First-principles data

Task: estimate the DFT-r2SCAN result for CrMnPt6 [P-6m2].
Answer: states at Fermi level with spin-orbit coupling 1.08 per eV per atom and cohesive energy with spin-orbit coupling 5.04 eV/atom

Task: estimate the DFT-r2SCAN result for PtRu [No. 59].
Answer: states at Fermi level with spin-orbit coupling 0.94 per eV per atom and cohesive energy with spin-orbit coupling 5.62 eV/atom

Q: What does DFT-r2SCAN give for Ni6Y12Te [No. 204]?
A: The states at Fermi level with spin-orbit coupling is 0.91 per eV per atom.

Q: What does DFT-r2SCAN give for Sc3HfNi8 [R3m]?
A: The states at Fermi level with spin-orbit coupling is 0.78 per eV per atom and the cohesive energy with spin-orbit coupling is 5.03 eV/atom.

Task: estimate the DFT-r2SCAN result for Ta12P7 [No. 174].
Answer: states at Fermi level with spin-orbit coupling 0.30 per eV per atom and cohesive energy with spin-orbit coupling 6.81 eV/atom

Q: What does DFT-r2SCAN give for AlGaFe2Mn2W2 [No. 115]?
A: The states at Fermi level with spin-orbit coupling is 0.29 per eV per atom.

Q: What does r2SCAN+rVV10 give for SnSbAs2 [No. 8]?
A: The states at Fermi level with spin-orbit coupling is 0.39 per eV per atom.

Task: estimate the DFT-r2SCAN result for TmAgPb [P-62m].
Answer: states at Fermi level with spin-orbit coupling 0.11 per eV per atom